Simulation summary

the reaction CH3CH2I* → C2H5* + I* on Ru(0001) precovered with 1.3 dmbd per nm² (1.59 nm² cell, dmbd: 2,3-dimethylbutadiene) was studied in optB88-vdW//rev-vdW-DF2 (remark: the same calculation in rev-vdW-DF2 missed its lab check on clean surfaces' barriers; any barrier to entering the layer is left out; further bonds break past the saddle), where its E_a,app (from the gas-phase reactant) equals -1.13 eV.

The nitrogen-oxygen pair (NC–OC) in 4H-carborundum (on the hexagonal site of C and the quasi-cubic site of C, net spin 0 μB at charge +1 and 1 μB at charge 0, in a metastable form at charge +1) was studied in DD-r2SCAN (remark: one charge is never the lowest (negative U); from an extrapolated curve; such values missed their lab check), where its Franck–Condon relaxation energy in charge state 0 after a vertical transition from charge state +1 equals 0.96 eV and its S (q = 0, from the q = +1 geometry) equals 25.

Within BEEF-vdW on rev-vdW-DF2 geometries, an ordered monolayer of the aminosilane C16H37NSi (O-H* + R-SiMe2(NMe2) → O-SiMe2R* + HNMe2, R = dodecyl) on Si(111), with one OH on each top Si atom (2.61 molecules per nm², 1 per cell) (remark: not checked against measurements) is found to have an average reaction energy per adsorbate (uncoated surface and gas as reference, negative = favourable) of -1.38 eV.

the RhCl(CO)₂/RhAl(110) adsorption system (Al/Rh-terminated, 15.8 Al/nm² preadsorbed) (1.01 nm² cell) was studied in optB88-vdW//rev-vdW-DF2 (remark: the same calculation in rev-vdW-DF2 missed its lab check on clean surfaces; the surface itself rearranges; a bond is so stretched that an adsorbate may be little more than its pieces; an adsorbed state may be short-lived; it may split as it lands), where its energy of adsorption (negative = exothermic) equals -3.86 eV.

The carbon-niobium pair (CO–NbZr) in monoclinic zirconium(IV) oxide (P2₁/c) (charge -2, spin 1/2, on the O site with 4 Zr at a mean 2.21 Å, about C1 symmetry, nucleus: Zr with 7 O at 2.06 to 2.27 Å, 3.46 Å from the atom with the most spin) was studied in PBEsol on HSE06 geometries (remark: not checked against measurements), where its ⁹¹Zr quadrupole coupling constant C_Q equals -21.3 MHz.

Within r2SCAN+rVV10//rev-vdW-DF2, the reaction Ir(acac)3* → Ir(CH3C(O)CC(CH3)O)(acac)2* + H* on Ir(111) precovered with 15.5 Zn per nm² (1.61 nm² cell, acac: acetylacetonate) (remark: the same calculation in rev-vdW-DF2 missed its lab check on clean surfaces' barriers; the barrier may be too high, as the path starts above the reactants' lowest state; it binds differently on the clean surface) is found to have a change in transition-state energy from the clean surface, with both energies relative to the gas of 4.20 eV.

Al(CH₃)₂Cl* → Al(CH₃)Cl* + CH₃* over CoAl(110) terminated by Al and Co, CO precoverage 6.6 nm⁻² (0.91 nm² cell) was studied in RPBE//rev-vdW-DF2 (remark: the saddle has no imaginary mode on a rigid slab; the layer rearranges into a higher form than its reference, and a lower one may exist), where its E_a,app (from the gas-phase reactant) equals 1.07 eV.

the aqueous cleavage of the Si-Si bond of SiH(SiH3)(OH)-SiH3 (a cluster model of silicon) by OH⁻ with N(CH3)4⁺ (3 further explicit waters, etchant at 1 mol/L, its parts already together, associative path) was studied in B3LYP-D4/C-PCM (remark: this method missed its lab check), where its ΔG(lower → upper point) at T = 25 °C using the barrier-determining pair from ωB97M-V equals 59.7 kJ mol⁻¹.

The reaction SiH3CH3(g) → SiH2CH3* + H* (dissociative adsorption) at the two atoms of one dimer (bare Ge and bare Ge) on clean silicon(001)-2×1 with its top two layers of germanium (2.36 nm² cell) was studied in HSE06-D3(BJ)//r2SCAN+rVV10 (remark: not checked against measurements), where its energy of adsorption before reaction, with negative values for bound states equals -0.58 eV and its reaction energy relative to the separated reactants equals -1.69 eV.

The reaction B(C2H5)3(g) → B(C2H5)2* + C2H5* (dissociative adsorption; B(C2H5)2 goes to the N atom and C2H5 to the Ga atom) at two bonded surface atoms (bare Ga and bare N) on pristine GaN(11-20) (1.14 nm² cell) was studied in HSE06-D3(BJ)//r2SCAN+rVV10 (remark: not checked against measurements), where its energy change on reactant adsorption (adsorbed minus separated) equals -1.98 eV and its reaction energy relative to the separated reactants equals -2.62 eV.

Within r2SCAN+rVV10, a short-circuited TiN(111)/Hf₀.₅Zr₀.₅O₂(001)/TiN(111) capacitor with a polar Pca2_1 film and Ti-terminated electrodes (8 cation planes thick, ordered alloy, rock-salt TiN strained to fit the film, abrupt single-domain model, polarization counted from cubic fluorite, with W in place of the metal of the electrode's first plane at its top interface, polarized away from the top interface) (remark: not checked against measurements; the film became distorted at an interface) is found to have an out-of-plane zero-field polarization of the structure at the film center, relative to cubic fluorite of 45.5 μC/cm², a displacement field D in the middle of the film of 43.0 μC/cm², an out-of-plane strain at the film centre with respect to bulk constrained to the same in-plane lattice of 0.3 % and a mean bulk cation–anion polar displacement along the out-of-plane direction of 0.29 Å.

One He atom in GeO₂ (amorphous) (at one cell's bottleneck, in a ring of 8 Ge and 8 O atoms, centred 2.24 Å from the nearest atom of the undisturbed glass, closest contact He to O 2.38 Å) was studied in r2SCAN+rVV10 (remark: a learned potential made the glass), where its length of the diffusive jump over the energy barrier equals 5.4 Å, its largest net atomic displacement in the glass network on barrier crossing equals 0.1 Å, its energy barrier for that single jump from its higher-energy side at coarser settings equals 0.19 eV and its energy barrier for that single jump from its lower-energy side at coarser settings equals 0.20 eV.

Within rev-vdW-DF2, adsorbed AlH(CH₃)₂ on NiAl(110) (mixed Al/Ni termination, CH₃ precoverage 7.5 nm⁻²) (0.94 nm² cell) (remark: this method missed its lab check on clean surfaces; the layer rearranges into a lower form than its reference; an adsorbed state may be short-lived) is found to have an energy of adsorption (negative = exothermic) of -1.06 eV and an adsorption energy difference from the bare surface (positive if weaker) of 0.73 eV.

A C atom (in C2H5; bonded to 3 H and C, and to Al of the surface) of reacted ZnEt2 (split into C2H5Zn (on F) and C2H5 (on Al)) on partially F-terminated AlN(0001) (three F to every four top Al atoms) (coverage 1.00 per nm²) was studied in HSE06 ΔSCF on r2SCAN+rVV10 geometries (remark: not checked against measurements; the slab has an unscreened polarization field; other products may be lower), where its C 1s binding energy shift vs. C bonded to 3 H and C in gas-phase DEZ equals 0.52 eV.

Within GGA-PBEsol, polar orthorhombic Hf₀.₅Zr₀.₅O₂ (space group Pca2_1) with 12.5% of the cations replaced by Y and 6.25% of the anions replaced by F (stress-free, one quasi-random Hf14Zr14Y4O60F4 cell, uniform polarization reversal with oxygen crossing the cation planes, through Pbcm) (remark: not checked against measurements) is found to have a polarization switching barrier of 144.6 meV per formula unit, a ΔE(reversed − initial), same dopant site occupancy of 6.1 meV per formula unit and a P_s along c (ΔP/2) of 63.9 μC/cm².

Within r²SCAN, Sb on Ge's site next to Si on Ge's site in diamond-cubic Ge (Fd-3m) (at the measured lattice, charge +1, atom: Sb with 1 Si at 2.58 Å and 3 Ge at 2.63 Å, part of the defect) is found to have a ground-state partial charge on antimony from Bader analysis of -0.09 e.

Within r²SCAN, N on S's site at the intrinsic stacking fault on (111) in ZnS (F-43m) (charge -1) (remark: not checked against measurements) is found to have a dopant segregation energy at the site closest to the fault plane, taken from the side of the polar fault with the lower dopant energy, negative values meaning segregation is favored of 0.035 eV and a minimum segregation energy over sites near the planar fault, for the side of the polar fault on which the defect has the lower energy, negative if bound to the fault of 0.009 eV.

Ho-doped polar orthorhombic ZrO₂ (Pca2₁) with Ho on 18.8% of cation sites and charge-compensating vacancies on 4.69% of O sites (stress-free, one quasi-random Zr26Ho6O61 cell, single domain, axis 1 the long one and 3 along the polarization as counted from fluorite) was studied in GGA-PBEsol (remark: not checked against measurements; the polar phase is strongly distorted; a more distorted form of the stress-free polar phase is lower), where its e33 equals 0.00 C m⁻², its e31 equals 1.05 C m⁻², its e32 equals -0.11 C m⁻², its e15 equals 0.26 C m⁻² and its e24 equals 0.87 C m⁻².

The removal of one surface atom as YCl3(g) on surface-hydroxylated bixbyite Y₂O₃(111) (3.1 × 10¹⁴ bridging OH/cm²) after HCl uptake of 2.1 × 10¹⁴ cm⁻² (1.94 nm² cell) was studied in HSE06//r2SCAN+rVV10 (remark: not checked against measurements; a rebuilt layer, which a real surface needn't reach; an upper bound), where its ΔE_removal at the most favorable site found, with any ligands drawn from the surface equals 7.34 eV.

Within HISS, W_Ga-H complex near the a-Al₂O₃/a-InGa₃Zn₂O₈ interface (6.4 Å into the amorphous InGa3Zn2O8 from interface 1) (remark: one site in one model; includes a wider rearrangement of the stack; an unsure charge correction; not checked against measurements) is found to have a passivation energy with respect to molecular H₂ for E_F at midgap of amorphous InGa₃Zn₂O₈ (exothermic < 0) of -2.28 eV.

a 2-atom In cluster on bare wurtzite ZnO(10-10) (lowest form found, unreacted with the surface) was studied in rev-vdW-DF2 (remark: the same calculation in r2SCAN+rVV10 missed its lab check), where its average adatom–adatom binding energy per atom of the cluster, isolated-adatom reference (positive = attractive) equals -0.29 eV, its reaction energy for cluster(N) → cluster(N−1) + isolated adatom, all adsorbed equals -0.59 eV and its per-atom atomisation energy of the adsorbed cluster into gas-phase atoms, leaving the clean slab equals 2.12 eV.

Within HSE06 on r2SCAN geometries, a Zn atom (bonded to 4 O; 3.97 Å from the defect) at interstitial H (charge +1; as a hydroxyl; nearest metals Zn at 2.3 Å, Ga at 2.5 Å, Ga at 2.6 Å, Zn at 2.7 Å and Ga at 3.1 Å) in amorphous multicomponent oxide with In, Ga and Zn cations in a mole ratio of 1:3:6 (remark: such values missed their lab check; a learned potential made the glass) is found to have a nuclear quadrupole coupling constant C_Q of ⁶⁷Zn of 22.8 MHz.

An O atom (neighbours Zn at 2.03 Å (which has 5 O), In at 2.11 Å (6 O), In at 2.12 Å (5 O), In at 2.34 Å (6 O)) in amorphous In-Ga-Zn oxide (In:Ga:Zn = 2:3:1) (defect-free, quenched sample 7, 1 eV broadening, energy scale calibrated to ZnO's measured peak) was studied in r2SCAN with half a core hole (remark: not checked against measurements; a learned potential made the glass), where its σ_peak (O K-edge absorption, 1st of 4 peaks) equals 1.16 Mb, its O K-edge XAS peak cross-section (peak 2 of 4) equals 1.07 Mb, its O K-edge XANES peak cross-section (peak 3 of 4) equals 0.92 Mb and its σ_peak (O K-edge, peak 4 of 4) equals 0.39 Mb.

The calcium-indium pair (CaGa–InGa) in β-gallium sesquioxide (C2/m) (charge +1, spin 1, on the Ga site with 6 O at a mean 2.00 Å and the Ga site with 6 O at a mean 2.00 Å, about C1 symmetry, nucleus: In with 6 O at 2.07 to 2.22 Å, part of the defect, 3.76 Å from the atom with the most spin) was studied in HSE, where its ¹¹⁵In nuclear quadrupole coupling constant equals 127 MHz, its EFG asymmetry parameter η equals 0.40 and its atomic spin population (Voronoi partitioning) equals 0.000 electrons.